Calculated properties

Crystal, Case, Method, Remark, ΔΔE_ads vs. clean surface (positive = weaker binding) [eV]
SiH3Cl adsorbed on Si-terminated IrSi(011) (axes b < a < c) precovered with 8.9 Cl per nm², 1.57 nm² cell, r2SCAN+rVV10//rev-vdW-DF2, the same calculation in rev-vdW-DF2 missed its lab check on clean surfaces; an adsorbed state may be short-lived, 0.14
boron adatom on boron-precovered rhodium (111) (23.5 × 10¹⁴ preadsorbed atoms/cm²), surface cell area 1.57 nm², rev-vdW-DF2, this method missed its lab check on clean surfaces; the surface itself rearranges; the layer has a lower arrangement that the search missed; the search may have missed a lower arrangement of the layer; the clean surface's cell may differ in width, -0.24
SiHCl₃ on the Si-terminated (110) surface of Mo₃Si precovered with 14.8 F/nm², surface cell area 1.35 nm², rev-vdW-DF2, this method missed its lab check on clean surfaces; the surface itself rearranges; the layer rearranges into a lower form than its reference; may include a further rebuilding of the surface; it binds differently on the clean surface, 0.18
CH₃ adsorbate on tetragonal MoSi₂(112) (Si termination) precovered with (CH₃)₃CN at 2.4 nm⁻², surface cell area 1.65 nm², RPBE//rev-vdW-DF2, the same calculation in rev-vdW-DF2 missed its lab check on clean surfaces; the clean surface's cell may differ in width, 0.66